DFT results

| formula | space group | theory | remark | E<sub>form</sub> [eV atom⁻¹] |
|---|---|---|---|---|
| Pb2Sn2S3Te | Pmmm | MACE-MPA-0 (machine-learned potential) | - | -0.41 |
| TaTiCo4Al4 | Cmmm | HSE06 hybrid DFT | - | -0.40 |
| SrP<sub>3</sub> | C2/m, No. 12 | DFT (PBEsol) | - | -0.68 |
| Nb<sub>2</sub>RuAl<sub>3</sub> | R-3m, No. 166 | DFT-LDA | - | -0.43 |
| Mg<sub>3</sub>Ge<sub>2</sub>ZnO<sub>6</sub> | Pm, No. 6 | r2SCAN+rVV10 | - | -2.04 |
| MnCdSe2 | R-3m | RPA@PBEsol | doubtful: it includes the strain energy of another functional's geometry | -0.33 |
| HgBiP | P3m1 | r2SCAN meta-GGA | - | 0.15 |
| Ca3As2P | P-62m | TM | - | -1.13 |
| CsKPdBr<sub>4</sub> | I-4m2, No. 119 | DFT (PBEsol) | - | -1.30 |
| BaGaBi | P3m1, No. 156 | DFT (PBEsol) | - | -0.64 |
| TiNbPd4 | Pmmm | PET-OMAD-S (machine-learned potential) | - | -0.55 |
| Sr<sub>2</sub>PdPtP<sub>2</sub> | Pc, No. 7 | DFT (PBEsol) | - | -1.07 |
| CdZn3Se4 | P-43m | r2SCAN+D4 | doubtful: it includes the strain energy of another functional's geometry | -0.80 |
| V4Cr3Fe | C2 | DFT-LDA | doubtful: it includes the strain energy of another functional's geometry | -0.13 |
| K<sub>2</sub>TeCl<sub>4</sub> | I4/mmm, No. 139 | r2SCAN meta-GGA | - | -1.53 |
| A15 vanadium-gallium | - | SCAN | - | -0.26 |
| SrZnInGa<sub>2</sub> | Imm2, No. 44 | HSE06 hybrid DFT | - | -0.39 |
| MnCo<sub>4</sub>InGa<sub>2</sub> | Pmmm, No. 47 | DFT-LDA | doubtful: it includes the strain energy of another functional's geometry | -0.09 |
| LaSc2Zn | P4/mmm | r2SCAN meta-GGA | - | -0.16 |
| Cd<sub>6</sub>S<sub>3</sub>Se<sub>2</sub>Te | P-4m2, No. 115 | DFT (PBEsol) | - | -0.56 |
| K2RbSc3Te6 | Cm | DFT (PBEsol) | - | -1.24 |
| LaAlF<sub>6</sub> | Fm-3m, No. 225 | RPA@r2SCAN | - | -4.01 |
| TiNiSi<sub>2</sub> | Pmn2<sub>1</sub>, No. 31 | HSE06 hybrid DFT | doubtful: it includes the strain energy of another functional's geometry | -0.58 |
| Zn<sub>2</sub>InGa<sub>3</sub>O<sub>8</sub> | R-3m, No. 166 | WC | doubtful: it includes the strain energy of another functional's geometry | -1.76 |